Computed values

m-HfO2 (110) slab in vacuum (P21/c, 8 cation layers), bare
functional: r2SCAN+rVV10
remark: not checked against measurements
effective coordination number in cation layer 1 from the surface, averaged over both faces: 5.3
effective coordination number in cation layer 2 from the surface, averaged over both faces: 6.5
effective coordination number in cation layer 3 from the surface, averaged over both faces: 6.7
effective coordination number in cation layer 4 from the surface, averaged over both faces: 6.7

m-ZrO2 (011) slab in vacuum (P21/c, 8 cation layers), with 1 × (O replaced by NH) on each face per 38 Å² cell
functional: r2SCAN+rVV10
remark: not checked against measurements
effective coordination number in cation layer 1 from the surface, averaged over both faces: 5.3
effective coordination number in cation layer 2 from the surface, averaged over both faces: 6.2
effective coordination number in cation layer 3 from the surface, averaged over both faces: 6.8
effective coordination number in cation layer 4 from the surface, averaged over both faces: 6.8

a free-standing (10-10) film of 6 cation layers cut from wurtzite (P63mc) ZnO, 2×1 cell, with 1 × (3 O replaced by 2 N) on each face per 34 Å² cell
functional: r2SCAN+rVV10
remark: not checked against measurements
effective coordination number in cation layer 1 from the surface, averaged over both faces: 2.7
effective coordination number in cation layer 2 from the surface, averaged over both faces: 4.0
effective coordination number in cation layer 3 from the surface, averaged over both faces: 4.0

slab model of the orthorhombic Pbcn Hf0.5Zr0.5O2 (100) surface (free-standing, 6 cation layers), indexed on a 4.9 × 5.7 × 5.2 Å cell, Hf and Zr in alternate planes, with 2 H2O taken up on each face per 30 Å² cell
functional: r2SCAN+rVV10
remark: not checked against measurements
effective coordination number in cation layer 1 from the surface, averaged over both faces: 5.8
effective coordination number in cation layer 2 from the surface, averaged over both faces: 5.8
effective coordination number in cation layer 3 from the surface, averaged over both faces: 5.8

unsupported (110) slab of rutile TiO2 (space group P42/mnm) containing 4 cation layers, 2×1 cell, with 1 NH3 taken up on each face per 38 Å² cell
functional: r2SCAN+rVV10
remark: not checked against measurements
effective coordination number in cation layer 1 from the surface, averaged over both faces: 5.3
effective coordination number in cation layer 2 from the surface, averaged over both faces: 5.6

a free-standing (11-20) film of 6 cation layers cut from α (corundum, R-3c) Al2O3, indexed on a 4.8 × 4.8 × 13.0 Å cell, with 2 HF taken up on each face per 36 Å² cell
functional: r2SCAN+rVV10
remark: not checked against measurements
effective coordination number in cation layer 1 from the surface, averaged over both faces: 5.3
effective coordination number in cation layer 2 from the surface, averaged over both faces: 5.8
effective coordination number in cation layer 3 from the surface, averaged over both faces: 5.8

unsupported (110) slab of rutile SnO2 (space group P42/mnm) containing 8 cation layers, bare
functional: r2SCAN+rVV10
remark: not checked against measurements
effective coordination number in cation layer 1 from the surface, averaged over both faces: 5.3
effective coordination number in cation layer 2 from the surface, averaged over both faces: 6.0
effective coordination number in cation layer 3 from the surface, averaged over both faces: 6.0
effective coordination number in cation layer 4 from the surface, averaged over both faces: 6.0